Computed values

When YPdAl<sub>4</sub>Ge<sub>2</sub> in R-3m is calculated with r²SCAN, the K<sub>0</sub> is 92 GPa. We ran r²SCAN on SrZnO2 in Pnma and found that its K<sub>0</sub> is 104 GPa. We ran r²SCAN on Zn<sub>3</sub>Se<sub>2</sub>S in Cc and found that its K<sub>0</sub> is 69 GPa. When Li4TaNb3O12 in R3 is calculated with r²SCAN, the K<sub>0</sub> is 121 GPa. When Nb<sub>6</sub>SnSb in Pm-3 is calculated with r²SCAN, the K<sub>0</sub> is 176 GPa. When cubic titanium trialuminide is calculated with r²SCAN, the K<sub>0</sub> is 116 GPa. Experiment gives TiAl3 (tI8, I4/mmm) a bulk modulus of 105.6 GPa (polycrystal, average of single-crystal constants). We ran r²SCAN on Ni2PtSi in I4/mcm and found that its K<sub>0</sub> is 231 GPa. We ran r²SCAN on Sr<sub>5</sub>Ga<sub>6</sub>O<sub>14</sub> in P2<sub>1</sub>/c and found that its K<sub>0</sub> is 97 GPa. When Hf<sub>5</sub>Te<sub>4</sub> in I4/m is calculated with r²SCAN, the K<sub>0</sub> is 83 GPa. When MgZnSe<sub>2</sub> in I-42d is calculated with r²SCAN, the K<sub>0</sub> is 57 GPa. When Cu2SiTe3 in Imm2 is calculated with r2SCAN+rVV10, the K<sub>0</sub> is 62 GPa. When Ba<sub>2</sub>YPaO<sub>6</sub> in Fm-3m is calculated with r²SCAN, the K<sub>0</sub> is 128 GPa. We ran r²SCAN on Zr<sub>2</sub>Zn<sub>2</sub>Al in Cmmm and found that its K<sub>0</sub> is 114 GPa. When Hf<sub>5</sub>Ge<sub>3</sub> in P6<sub>3</sub>/mcm is calculated with r²SCAN, the K<sub>0</sub> is 141 GPa. We ran r2SCAN+rVV10 on InAl3Sb4 in P-43m and found that its K<sub>0</sub> is 54 GPa. When CdGa<sub>2</sub>SnAs<sub>4</sub> in I-4 is calculated with r²SCAN, the K<sub>0</sub> is 63 GPa.